According to HSE06+D3, Cs6Sb2Se7 [P21/m] has a calculated minimum vertical gap between the valence and conduction bands of 2.14 eV, a calculated fundamental gap including spin–orbit effects of 2.08 eV, a ρ_calc of 4.51 g/cm3 and a formation energy ΔE_cp relative to the most competing phases of 19 meV per atom.

According to r²SCAN, Ba2Gd5Te7 [I4/mmm] has a formation energy of -1.6 eV per atom.